First-principles data

## Ba3P2O8 (R-3m), scandium at the barium position (6-fold site), 8.33% Sc
r2SCAN+D3(BJ)-ATM results
remark: doubtful: the cells may differ in a second way, such as a distortion that only some of them made, so their differences needn't come from the stated change
largest spin moment on one atom: 0.738 μB

## zircon dysprosium orthovanadate, (110) surface plane, 5.0 Å film
HSE results
largest spin moment on one atom: 4.918 μB

## NiBi2Sr2Te2O12 (R-3)
GGA-PBEsol results
largest spin moment on one atom: 1.526 μB

## LiMnF4 (P21/c)
r²SCAN results
largest spin moment on one atom: 3.427 μB

## CuBaO6I (P312)
r2SCAN+D3(BJ) results
largest spin moment on one atom: 1.011 μB

## ZnCoSr2O2Se2 (Cm), neutral missing cobalt atom, 32-atom cell
GGA-PBEsol results
largest spin moment on one atom: 1.962 μB

## VHfO4 (Pmc21)
HSE results
largest spin moment on one atom: 1.037 μB

## MnMgSe2O8 (I-4m2), neutral antisite magnesium on the selenium sublattice (site 2 of 2), 36-atom cell
r²SCAN results
remark: doubtful: two programs disagree under PBEsol
largest spin moment on one atom: 4.557 μB

## Ni2Pt4Fe3 (C2/m), (100) surface plane, 11.8 Å film
r2SCAN+rVV10 results
remark: doubtful: the result may have an error that comes from the set-up or the analysis
largest spin moment on one atom: 3.388 μB

## MnTiO4 (I-4m2), (100) surface plane, 5.6 Å film
PBEsol+SOC results
largest spin moment on one atom: 2.667 μB
largest orbital moment on one atom, in size: 0.024 μB

## Rb4IrO4 (C2/m), (010) surface, 12.9 Å film
HSE03 results
largest spin moment on one atom: 1.407 μB

## InCr2Cl6 (P-31m)
HSE results
largest spin moment on one atom: 3.399 μB

## CoCaBaN2 (C2/m)
HSE results
largest spin moment on one atom: 1.603 μB

## TaIrCo4 (F-43m), neutral Co vacancy, 24-atom cell
HISS results
largest spin moment on one atom: 2.239 μB

## Zn2MnN3 (Cmc21), (100) surface plane, 4.7 Å film
r²SCAN results
remark: not the ground state
largest spin moment on one atom: 1.727 μB

## MnMg4STe4 (I-4), (100) surface plane, 4.9 Å film
HISS results
largest spin moment on one atom: 4.629 μB